formula & theory & d-band centre of top-layer Ru relative to the Fermi level [eV] \\
\hline
Ru(0001), with a full layer of H in fcc hollows & r²SCAN+rVV10 & -1.83 \\